Computed values

When the aqueous conversion of [Cu(H2O)4]⁺ (tetrahedral, singlet) to [Cu(H2O)3]⁺ (T-shaped, singlet) (balanced by liquid water) is calculated with PBE0-D3(BJ)/SMD//B3LYP-D4 with no outer waters (remark: not checked against measurements), the standard Gibbs free energy change at 25 °C is -3.8 kJ/mol.
We ran PBE0-D3(BJ)//ωB97X-D3(BJ) on the formation of MoO2(SiBrCl2)Br from MoO2Br2 and SiCl2 via gas-phase insertion (remark: the same calculation in ωB97M-V missed its lab check on transition metals' reaction enthalpies; a species has a lower, rearranged form) and found that its ΔHr(T = 298 K) is -121.3 kJ/mol.
When layered hexagonal phase of AlN with a gadolinium cation fraction of 16.7%, constrained to stay flat (clamped to the wurtzite phase's (0001) plane at -3% biaxial strain, one quasi-random Al40Gd8N48 cell) is calculated with r²SCAN+rVV10 (remark: not checked against measurements), the cell parameter a is 3.131 Å and the lattice parameter c is 5.745 Å.
When palladium triphosphide (space group Im-3) (r2SCAN structure) is calculated with r²SCAN + Boltzmann transport with a constant mean free path (remark: this method missed its lab check), the apparent charge-carrier density from the modulus of the mean Hall constant at 295 K is 1.45 ×10²² cm⁻³ and the μH/λ at 295 K (mean free path λ in nm) is 1.75 cm2/V·s.
We ran rev-vdW-DF2//r²SCAN+rVV10 on the etch step *Al + *F → AlF(g) (the Al is an adatom, and takes F from the terrace) on Al(111) with 0.9 F per nm² on its terrace (1.10 nm² cell) (remark: not checked against measurements) and found that its ΔE_rxn including desorption of the products is 0.77 eV, its surface reaction energy before product desorption is -0.18 eV, its energy change on desorption of the gaseous product is 0.95 eV, its reaction energy, final state the adsorbed product in its most stable form found is -0.44 eV and its product desorption energy from the most stable adsorption geometry found is 1.20 eV.
When the jump of one host Pd atom into a neighboring Pd vacancy in PdAl (space group P213) (3 Å jump with fractional vector 0.2, -0.3, 0.5) is calculated with RPBE (remark: not checked against measurements), the migration barrier is 1.74 eV.
We ran ωB97X-D3(BJ) on gaseous AsHMe2 (name: dimethylarsine) and found that its q_Hirshfeld(As) is 0.13 e, its Hirshfeld (stockholder) charge of the terminal H directly attached to the central As is -0.03 e and its Hirshfeld charge q(CH3) of each methyl ligand is -0.05 e.
When the gas-phase dissociation AlMe(iPr) → AlMe + iPr is calculated with PBE0-D3(BJ)//ωB97X-D3(BJ) (remark: not checked against measurements), the energy required to break the bond at T = 0 K is 1.47 eV.
We ran r²SCAN-D4//ωB97X-D3(BJ) on the bimolecular oxidative-addition reaction between Mo(CO)5(g) and H2O(g) producing MoH(OH)(CO)5(g) (remark: the same calculation in ωB97M-V missed its lab check on activation energies) and found that its H(TS) − H(separated reactants) at 298 K on the singlet (S = 0) surface is 94.2 kJ/mol.
When the gas-phase ion-pair formation e⁻ + AlMe2(NiPr2) → AlMe(NiPr2)⁺ + CH3⁻ + e⁻ is calculated with ωB97M-V//ωB97X-D3(BJ) (remark: not checked against measurements), the thermochemical threshold at 0 K is 8.97 eV.
When the gas-phase dissociative ionization e⁻ + AlMe2(OtBu) → AlMe(OtBu) + CH3⁺ + 2 e⁻ is calculated with PBE0-D3(BJ)//ωB97X-D3(BJ) (remark: not checked against measurements), the thermochemical threshold at 0 K is 13.36 eV.
We ran r²SCAN+rVV10 on pseudomorphic Os on Al(110) (remark: this method missed its lab check on wetting; the first layer mixes with or tears the substrate; a form with a torn or sheared substrate is lower) and found that its formation energy per atom of monolayer 3 relative to the unstrained bulk metal is 0.48 eV and its energy to add 2 monolayers together from the unstrained bulk metal, per cell with one atom in each is 1.44 eV.
When an O atom (in O3Ru; bonded to Ru, and to Si of the surface) of reacted RuO4 (split into O3Ru (on Ge and Si) and O (on Si)) on dimerized (100) surface of Si0.5Ge0.5 with (2×1) periodicity and one hydrogen atom adsorbed on each dimer atom (coverage 0.82 per nm²) is calculated with r²SCAN+rVV10 (remark: one random arrangement of the alloy; other products may be lower), the interatomic distance between bonded O and Ru atoms is 1.96 Å, the adsorbate–surface O–Si bond length is 1.62 Å and the height above the topmost non-hydrogen atom of the adsorbate-free surface is 1.6 Å.
We ran r²SCAN-D4//ωB97X-D3(BJ) on the gas-phase ion-pair formation e⁻ + SiH(OEt)3 → SiH(OEt)2⁺ + OEt⁻ + e⁻ (remark: not checked against measurements) and found that its thermochemical threshold at 0 K is 9.64 eV.
When a gain peak (mostly the antisymmetric C-H stretch of CH3 bonded to N; the lower in wavenumber of 2 such) in the infrared difference spectrum (after less before, reacting groups only, field normal to the surface, 20 cm-1 line width) of the step Si-H* + HfCp(NMe2)3 → Si-Hf(C5H5)(NMe2)2* + HNMe2 on Si(100)-(2×1), with one H on each dimer atom (1.2 nm² cell) is calculated with r²SCAN+rVV10 (remark: not checked against measurements; this method's intensities are noisy on Si and Ge, and weak ones by twofold or more; the product may have lower forms), the IR intensity gained per cell (single-line equivalent at equal height) is 25 km/mol.
We ran HSE06 hybrid DFT on W on Ge's site in rutile GeO2 (space group P42/mnm) (in its lowest form at each charge) (remark: the supercell may bias an open shell's anisotropy; not checked against measurements) and found that its minimum principal component of the elastic dipole tensor, charge state +1, Fermi level at the valence band maximum (positive for expansion) is 7.1 eV, its intermediate principal double-force moment of the defect (elastic dipole, positive = expansive), charge +1, Fermi level at the top of the valence band is 7.9 eV and its largest eigenvalue of the defect force-dipole tensor at charge +1, with the Fermi level at the valence band edge (positive when the defect expands the lattice) is 16.3 eV.
When the reaction TiBr* + H* → Ti* + HBr* on Al-terminated γ-TiAl(110) is calculated with harmonic transition-state theory on rev-vdW-DF2 (remark: this method missed its lab check on barriers; only an estimate, as no saddle converged), the log10 of the forward rate constant in s⁻¹ at 200 °C, per site at unit coverages is -14.3, the log10 of the forward rate constant in s⁻¹ at 300 °C, per site at unit coverages is -9.5, the log10 of the forward rate constant in s⁻¹ at 400 °C, per site at unit coverages is -6.1 and the common logarithm of the rate constant of the back reaction in s⁻¹ per site, at 300 °C and unit coverages is 12.0.
When Cl at the O position in m-zirconia (charge +2, spin 1/2, on the O site with 3 Zr at a mean 2.09 Å, about C1 symmetry, nucleus: Zr with 6 O at 2.03 to 2.20 Å and 1 Cl at 2.48 Å, 4.2 Å from the atom with the most spin) is calculated with PBEsol on HSE06 geometries (remark: this charge is never the stable one; the isotropic part lacks core polarization), the anisotropic component (A∥ − A_iso)/2 of the ⁹¹Zr hyperfine tensor is -0.30 MHz.
When the gas-phase reaction Rh(thd)(cod) + H2 → RhH(cod) + Hthd (cod: 1,5-cyclooctadiene, thd: 2,2,6,6-tetramethyl-3,5-heptanedionato) is calculated with ωB97M-V//PBE0-D3(BJ) (remark: not checked against measurements), the 298 K reaction enthalpy is 175.1 kJ/mol, the Gibbs energy change on reaction at 298 K and 1 bar is 148 kJ/mol, the Gibbs energy change on reaction at 500 K and 1 bar is 128 kJ/mol and the Gibbs energy change on reaction at 700 K and 1 bar is 110 kJ/mol.
We ran PBEsol on r²SCAN geometries on interstitial He at the antiphase boundary on (110) in InP (space group F-43m) (after sliding sideways from the ideal structure, charge 0) (remark: not checked against measurements) and found that its ΔE_seg, most favourable site in the fault, negative values favouring segregation is 0.001 eV and its ΔE_seg (most favorable site near the fault, negative = segregation favored) is -0.040 eV.
When the reaction COH* → OH* + C* on Si/Ti-terminated C54-TiSi2(131) (axes a < b < c) is calculated with harmonic transition-state theory on r²SCAN+rVV10//rev-vdW-DF2 (remark: the same calculation in rev-vdW-DF2 missed its lab check on barriers; the surface itself rearranges), the decadic logarithm of the forward rate coefficient in s⁻¹ at 200 °C is 10.6, the decadic logarithm of the forward rate coefficient in s⁻¹ at 300 °C is 11.1, the decadic logarithm of the forward rate coefficient in s⁻¹ at 400 °C is 11.4 and the common logarithm of the rate constant of the back reaction in s⁻¹ per site, at 300 °C and unit coverages is -3.0.
When an O atom (neighbours Ga at 1.87 Å (which has 3 O), Ga at 1.90 Å (5 O), Ga at 1.96 Å (5 O); 3.82 Å from the defect) at an O vacancy holding one H (charge -1; as H on metal; the missing O was bonded to 1 In and 2 Ga; nearest metals Ga at 2.0 Å, In at 2.1 Å, Ga at 2.2 Å, Ga at 2.6 Å and Ga at 3.4 Å) in amorphous indium gallium zinc oxide with an atomic ratio of In:Ga:Zn = 2:3:1 is calculated with LAK on r²SCAN geometries (remark: such values missed their lab check; a learned potential made the glass; it may ionize in a larger cell; metals trap two of the electrons, and in HSE06 such forms are almost never as stable as charge +1), the C_Q (e²qQ/h) of ¹⁷O is 2.94 MHz and the quadrupolar asymmetry parameter ηQ is 0.75.
When the Al atom adsorbed on Al/Cu-terminated CuAl(20-1) (C2/m phase) (ideal cut, cell with β = 125°) is calculated with r2SCAN meta-GGA (remark: not checked against measurements; another, rearranged cut of this plane is lower; this ideal face wouldn't be stable in equilibrium), the E_f,eff (300 °C, stoichiometric bulk reference) is -0.29 eV.
When one Xe atom in borophosphosilicate glass with three B and two P to 14 Si (modelled as Si28B6P4O75) (at one cell's bottleneck, centred 1.57 Å from the nearest atom of the undisturbed glass, closest contact Xe to O 2.83 Å) is calculated with PBE0-D3(BJ) on r²SCAN+rVV10 geometries (remark: not checked against measurements; the glass is a bond-switching model; a lower path may be missing), the activation energy for permeation, from the gas phase to the top of the easiest path through the glass is 2.46 eV and the diffusion barrier (highest point on the lowest-barrier path through the glass, relative to the lowest-energy site) is 2.49 eV.
When a 2-atom W cluster on chlorinated monoclinic HfO2(-111), with 2.3 terminal Cl and 6.9 bridging Cl per nm² (lowest form found, including any reaction with the surface) is calculated with DFT (PBEsol) (remark: the same calculation in r2SCAN+rVV10 missed its lab check; may include a change of the surface itself; it reacts with the surface, and a lower structure may well be missing), the energy released per atom when isolated adatoms aggregate into the cluster (positive if exothermic) is 0.55 eV, the energy per atom relative to the bulk metal is 4.02 eV and the Eb/n relative to isolated gas-phase atoms (positive = bound) is 5.12 eV.
We ran r²SCAN ΔSCF on r²SCAN+rVV10 geometries on a surface Si atom (bonded to 3 O, and to O of the adsorbate; 1.8 Å below the adsorbate-free surface's top heavy atom) beside the adsorbed product of the step OH* + MeSO3H → O3SMe* + H2O on amorphous SiO2 with 4.1 OH per nm² (coverage 0.69 per nm²) (remark: its lab check passed, but had no case like this; one small patch, and a learned potential made the glass; the surface is metastable, as it has a lower form; the product may have lower forms) and found that its Si 2p3/2 binding energy (referenced to the vacuum level of the adsorbate-free surface, calibrated to one measured line) is 109.35 eV, its ΔBE(Si 2p3/2) vs. the substrate peak is 0.50 eV, its initial-state Si 2p3/2 chemical shift referenced to the substrate signal is 0.44 eV and its final-state (screening) contribution to the Si 2p3/2 binding energy shift from the substrate line is 0.06 eV.
When interstitial H near the interface of SiO2 on Si(001) under 1.5% biaxial tension (8.2 Å into the Si from interface 1, bonded to 2 Si at charge +1, bonded to 1 Si at charge -1) is calculated with HISS (remark: one site in one model; the same calculation in HSE06 missed its lab check), the Fermi energy relative to the Si VBM at which charge states +1 and -1 are equally stable is 0.96 eV.
We ran rev-vdW-DF2 on r²SCAN+rVV10 geometries on one He atom in C96H54 model of a-C:H at 36 at% H (at one cell's lowest site, centred 2.48 Å from the nearest atom of the undisturbed glass, closest contact He to H 2.50 Å) (remark: not checked against measurements; the glass is a bond-switching model) and found that its solution energy (relative to the free gas, negative if bound) is -0.03 eV.
When the reaction F* + aniline → NHPh* + HF on TiN(111) slab with F adatoms filling all the positions that would continue the N sublattice (0.93 nm² cell) is calculated with rev-vdW-DF2//r²SCAN+rVV10 (remark: r2SCAN+rVV10 missed its lab check on barriers), the barrier height measured from the adsorbed state is 2.41 eV and the transition-state energy relative to the separated reactants is 1.96 eV.
We ran LAK on r²SCAN geometries on a Zn atom (neighbours O at 1.99, 2.01, 2.02 and 2.02 Å; H at 1.83 Å; nearest metal Ga at 2.94 Å; 1.83 Å from the defect) at interstitial H (charge 0; as H on metal; nearest metals Zn at 1.7 Å, Zn at 1.8 Å, Zn at 3.0 Å, Zn at 3.1 Å and Zn at 3.3 Å) in amorphous gallium zinc oxide with an atomic Ga:Zn ratio of 1:5 (remark: a learned potential made the glass; this form is never the stable one in HSE06) and found that its s-projected atomic spin population (PAW sphere) is -0.009 electrons, its p-orbital spin population in the atom's PAW sphere is -0.005 electrons and its spin-up minus spin-down d occupation in the atom's PAW sphere is 0.064 electrons.
When the gas-phase reaction NH2I → NH2 + I is calculated with a collision-limit estimate on ωB97M(2)//PBE0-D3(BJ) (remark: not checked against measurements), the log10 of an upper bound on the high-pressure rate constant in s⁻¹ at 200 °C is -4.1, the log10 of an upper bound on the high-pressure rate constant in s⁻¹ at 300 °C is -0.6 and the log10 of an upper bound on the high-pressure rate constant in s⁻¹ at 400 °C is 1.9.
We ran r²SCAN+rVV10//rev-vdW-DF2 on the dissociation of adsorbed Ti(CH2)Cl3 into adsorbed TiCl3 and CH2 on the Al-terminated Al3Ti(110) surface (remark: this method puts whole depositions too far uphill; may include the slab's own magnetism) and found that its energy of reaction with all species adsorbed separately is 0.00 eV.